Formula	Case	Functional	Remark	Result
non-polar orthorhombic (Pbcn) HfO2 with Sr on 6.25% of the cation sites and Nb on 12.5% of the cation sites	stress-free, one quasi-random Hf26Nb4Sr2O64 cell	r2SCAN+rVV10	not checked against measurements	energy relative to the polar Pca21 phase 26.8 meV per formula unit
In-Zn-O in the amorphous phase (In:Zn at. ratio 1:2)	O atom (neighbours Zn at 1.83 Å (which has 3 O), Zn at 2.07 Å (4 O), Zn at 2.08 Å (4 O), Zn at 2.09 Å (4 O); 2.38 Å from the defect) at an O vacancy (charge +2; the missing O was bonded to 1 In and 3 Zn; nearest metals Zn at 2.1 Å, Zn at 2.3 Å, In at 2.6 Å, Zn at 2.9 Å and Zn at 2.9 Å)	LAK ΔSCF on r2SCAN geometries	not checked against measurements; a learned potential made the glass; without the cell's charged background, about 0.2 eV higher per unit of positive charge	core-level O 1s binding-energy shift (relative to its element's mean in the defect-free film) 0.56 eV